Simulation summary

| Crystal | Symmetry | System | Theory | Remark | Result |
|---|---|---|---|---|---|
| shorted metal-ferroelectric-metal structure of Pca2_1 HfO2(001) with Mo(110) as top and bottom electrodes | - | 8 cation planes thick, bcc Mo strained to fit the film, abrupt single-domain model, polarization counted from cubic fluorite, with 1/2 O removed for each outermost cation at its top interface, at the top electrode | TASK on r2SCAN+rVV10 geometries | the same calculation in r2SCAN+rVV10 missed its lab check; includes any change in the interface's bonding | change in electron barrier height on polarisation reversal (pointing away from the electrode minus towards it) 0.83 eV |
| Ca/Hf co-substituted Al0.75Sc0.25N in the layered hexagonal phase, kept flat, with cation-site fractions of 8.33% and 8.33%, respectively | - | unstressed, disorder represented by a single Al28Sc12Hf4Ca4N48 quasirandom cell | r2SCAN+rVV10 | - | effective CN of Ca 4.9; d_mean(Ca), bond length 2.269 Å; effective CN of N 4.3; d_mean(N), bond length 2.034 Å |
| Al vacancy near the SiO2/Al0.25Ga0.75N interface, polar faces of Al0.25Ga0.75N | - | 0.6 Å into the Al0.25Ga0.75N from interface 1, the metal face, (0001), of Al0.25Ga0.75N against SiO2, at a site bonded to 3 N + 1 O | HSE06 | one site in one model; the defect moves or rebonds away from this site; includes a wider rearrangement of the stack; not converged with the cell's size; this method missed its lab check | effective correlation energy U_eff at charge state +3 1.21 eV |
| Ge substituting for Rh at the Σ3 (112)[1-10] symmetric tilt grain boundary in CsCl-type RhAl | - | one solute atom per 0.87 nm² | RPBE | not checked against measurements | change in Griffith work of interfacial separation per solute atom (Rice-Wang, negative if embrittling), solute at the energetically preferred site on either fracture surface -2.28 eV |
| hydroxylated wz-ZnO(0001) with 5.6 bridging OH per nm² | - | reaction O-InMe(dmp)* + H2O → O-In(OH)(dmp)* + CH4 (co-reactant's ligand exchange; following O-H* + InMe2(dmp) → O-InMe(dmp)* + CH4; the grafted In is bonded to one O and one OH of the surface; dmp = 3-dimethylaminopropyl), 1.08 nm² surface cell | ωB97M-V//r2SCAN+rVV10 | not checked against measurements; the polar slab has an unscreened field; the reference surface relaxed to a lower form | precursor-state adsorption energy before reaction (negative = bound) -0.99 eV; energy change from the separated reactants to the separated products, at the energetically preferred site found -0.79 eV |
| amorphous indium gallium zinc oxide with an atomic ratio of In:Ga:Zn = 2:1:3 | - | O atom (neighbours In at 2.05 Å (which has 6 O), In at 2.07 Å (6 O), In at 2.29 Å (5 O), In at 2.50 Å (4 O); 3.19 Å from the defect) at an O vacancy holding one H (charge -1; as H on metal; the missing O was bonded to 2 In and 2 Zn; nearest metals In at 1.4 Å, In at 2.3 Å, Zn at 2.4 Å, Zn at 3.1 Å and Zn at 3.1 Å) | LAK ΔSCF on r2SCAN geometries | not checked against measurements; a learned potential made the glass; it may ionize in a larger cell; metals trap two of the electrons, and in HSE06 such forms are almost never as stable as charge +1; without the cell's charged background, about 0.2 eV higher per unit of positive charge | ΔE_B(O 1s) with respect to the pristine-film O average -0.74 eV |
| NH3 adsorbed on Br-precovered Mo(321) with 6.3 Br atoms per nm² | - | surface cell area 1.11 nm² | optB88-vdW//rev-vdW-DF2 | the same calculation in rev-vdW-DF2 missed its lab check on clean surfaces; the layer rearranges into a higher form than its reference, and a lower one may exist | adsorbate binding energy (negative = attractive) -1.09 eV; ΔE_ads relative to the clean surface (positive = weaker adsorption) 0.10 eV |
| inverse spinel dizinc stannate | P4_122 | Ag_i defect | r2SCAN | the guest may have taken a host atom's site | silver Bader net charge at a total defect charge of +4 1.34 e |
| amorphous gallium zinc oxide with an atomic Ga:Zn ratio of 1:1 | - | O atom (bonded to 2 Ga and 1 Zn; 2.92 Å from the defect) at an O vacancy holding one H (charge -1; as H on metal; the missing O was bonded to 2 Ga and 1 Zn; nearest metals Ga at 1.2 Å, Ga at 1.7 Å, Zn at 2.7 Å, Ga at 3.5 Å and Zn at 3.6 Å) | LAK on r2SCAN geometries | such values missed their lab check; a learned potential made the glass; metals trap two of the electrons | ¹⁷O C_Q 4.28 MHz |
| solid Fe(C7H9O2)3 (C7H9O2 has SMILES CC(=O)C1=C([O-])CCC1) | - | hypothetical molecular crystal isostructural with its aluminum counterpart, space group P21/c, 4 formula units per primitive cell | rev-vdW-DF2 | - | volumetric mass density 1.492 g/cm3; unique-axis lattice constant 15.537 Å |
| WC | P-6m2 | Bi migration by the vacancy mechanism, on W's site, paired with a vacancy of W | PBEsol on r2SCAN geometries | not checked against measurements | solute–vacancy binding enthalpy at 0 K (positive when the pair is bound) 1.46 eV |
| amorphous indium gallium oxide with an atomic In:Ga ratio of 1:5 | - | 13 O atoms (those within 4 Å of the defect) at an O vacancy holding one H (charge +1; as H on metal; the missing O was bonded to 1 In and 2 Ga; nearest metals Ga at 1.7 Å, In at 2.2 Å, Ga at 2.8 Å, Ga at 3.0 Å and Ga at 3.3 Å) | r2SCAN | not checked against measurements; a learned potential made the glass; includes a lasting rearrangement of the glass; without the cell's charged background, about 0.2 eV higher per unit of positive charge | mean initial-state chemical shift in O 1s binding energy with respect to the same sites in the defect-free host 0.11 eV |